First-principles data

ordered In0.5Ga0.5N (R3m, #160) ((0001) in-plane biaxial strain of +0.75%) was studied in GGA-PBEsol, where its out-of-plane strain normal to (0001) equals -0.410 %. GeSb2Se2Te2 (R3m) (-0.8% biaxial strain in the (0001) plane) was studied in rev-vdW-DF2, where its out-of-plane strain normal to (0001) equals 0.912 %. GaInO3 (R32, #155) ((0001) in-plane biaxial strain of -1.2%) was studied in GGA-PBE, where its out-of-plane strain normal to (0001) equals 1.070 %. BiSbSe2Te (R3m, #160) ((0001) in-plane biaxial strain of +1.2%) was studied in PBE+D3(BJ), where its out-of-plane strain normal to (0001) equals -1.340 %. Mo4SSe7 (P3m1) (+1.6% biaxial strain in the (0001) plane) was studied in PBE+D3(BJ), where its out-of-plane strain normal to (0001) equals -0.632 %. ScTaC2 (R-3m) (+0.8% biaxial strain in the (0001) plane) was studied in GGA-PBEsol, where its out-of-plane strain normal to (0001) equals -0.461 %. RhRu9 (P-6m2, #187) ((0001) in-plane biaxial strain of -1%) was studied in r²SCAN, where its out-of-plane strain normal to (0001) equals 0.571 %. Within GGA-PBE, SrSnHfZrO6 (R3m) (-1% biaxial strain in the (0001) plane) is found to have an out-of-plane strain normal to (0001) of 0.888 %.